Simulation summary

Calculations on an In atom (bonded to 5 O at 2.05 to 2.30 Å) in InGaZnO4 (amorphous, low density, 5.53 g/cm³) (quenched, defect-free, sample ID 6) with r2SCAN with semicore states (remark: such values missed their lab check, which had only other elements; a learned potential made the glass) yield a C_Q(¹¹⁵In) of 196 MHz.